{"compound": "Mg3Au2Hg2Sb4", "space_group": "P-3m1, No. 164", "method": "MVS", "computed VBM–CBM gap [eV]": 0.00}
{"compound": "NdNiAl2", "space_group": "Cmcm, No. 63", "method": "mBEEF", "computed VBM–CBM gap [eV]": 0.00}
{"compound": "KOsO3", "space_group": "Pm-3m, No. 221", "method": "rev-vdW-DF2", "computed VBM–CBM gap [eV]": 0.00}
{"compound": "fcc Ar", "method": "r²SCAN+rVV10", "computed VBM–CBM gap [eV]": 9.54, "measured": "band gap 13.85 eV (solid, exciton series limit, solidified gas, electron energy loss)"}